1. monoclinic LuCuSe2 (P2/m): r2SCAN magnetic moment 0.00 Bohr magnetons per atom
2. AuBrCl2 (C2221): rev-vdW-DF2 magnetic moment 0.00 Bohr magnetons per atom
3. orthorhombic NaBe4As4 (Cmmm): r2SCAN+rVV10 magnetic moment 0.00 Bohr magnetons per atom
4. orthorhombic SnS (Pnma): vdW-DF-cx magnetic moment 0.00 Bohr magnetons per atom
5. AsTeI (Pmn21): r2SCAN+rVV10 magnetic moment 0.00 Bohr magnetons per atom
6. MgRhSeCl3 (P21/m): r2SCAN+rVV10 magnetic moment 0.00 Bohr magnetons per atom
7. C15 LaNi2 (Fd-3m): r2SCAN+rVV10 magnetic moment 0.00 Bohr magnetons per atom
8. cubic La3YO4F4 (P-43m): r2SCAN magnetic moment 0.00 Bohr magnetons per atom
9. cubic Ti3Si (Pm-3m): PBE magnetic moment 0.00 Bohr magnetons per atom
10. monoclinic TlVO2F2 (P21): PBE0 magnetic moment 0.00 Bohr magnetons per atom
11. Ba2MnCd3As4 (P21/m): r2SCAN+rVV10 magnetic moment 0.00 Bohr magnetons per atom
12. hexagonal YbRh6Si4 (P-6m2): r2SCAN magnetic moment 0.00 Bohr magnetons per atom
13. BaZrO2F2 (Cmc21): r2SCAN magnetic moment 0.00 Bohr magnetons per atom
14. tetragonal BaMg2Si2 (I4/mmm): r2SCAN+rVV10 magnetic moment 0.00 Bohr magnetons per atom
15. monoclinic Ge(NH3)Br2 (Cm): r2SCAN+rVV10 magnetic moment 0.00 Bohr magnetons per atom
16. Ge2SiO4(BO3) (P1): r2SCAN+rVV10 magnetic moment 0.00 Bohr magnetons per atom